Compound & Symmetry & Method & Calculated energy band gap [eV] \\
\hline
monoclinic MgSiS3 & C2/c, no. 15 & HSE06 hybrid DFT & 3.13 \\